Simulation summary

Formula; Space group; System; Theory; Remark; Result
V3NbO10; Pm, no. 6; -; SOGGA; -; electron effective mass 2.81 electron masses
Ag2SeO4 (silver selenate); Fddd, no. 70; (001) facet, d_slab = 12.5 Å; HISS; -; calculated smallest direct gap 3.506 eV
ZnLaSi; P6_3/mmc, no. 194; neutral interstitial C atom, 36-atom simulation cell, with respect to the elemental phases; MS1; doubtful: it includes the strain energy of another functional's geometry; formation energy 1.40 eV
TiNi2Cu; Pmmn; -; AM05; -; density of states within about 0.2 eV of the Fermi level 0.548 states/eV per atom
GaAu2Sb (110); I-42d, no. 122; d_slab = 6.4 Å; rMS-RPBEl; doubtful: the cell's symmetry or starting geometry may have kept it from a lower structure; work function 4.51 eV
Mo8Nb2Hf (001); C2/m, no. 12; d_slab = 20.6 Å; DFT (r2SCAN); -; surface energy 3.20 J/m²
SbAsTe3; Pnma, no. 62; -; PET-OMAD-S+D3(BJ) (machine-learned potential); without LO-TO splitting; highest zone-center phonon 205 cm⁻¹
Ga2Ti2O7; P21/c; neutral O vacancy (site 1 of 4), 44-atom cell, from the pure elements; DFT (PBEsol); -; formation energy 5.51 eV
GaCo6Ta; P4/mmm, no. 123; -; optPBE-vdW; -; "density of states within about 0.4 eV of the Fermi level 1.319 states/eV per atom; spin polarisation near the Fermi level -44.86 %; largest spin moment on one atom 1.378 μB"
Zr3IrGa5; P31m; Al substituting for Ga (12-fold site), 1 in 15; PET-OMAD-S (machine-learned potential); -; substitution energy -0.23 eV
ordered Mg0.2Cd0.4Hg0.4O; C2/m, no. 12; -; vdW-DF-C09; -; density of states within about 0.4 eV of the Fermi level 0.116 states/eV per atom
Sc5Ge2Te2; Cmce; Si substituting for Ge, 1 in 8; PET-OMat-S (machine-learned potential); -; substitution energy 0.10 eV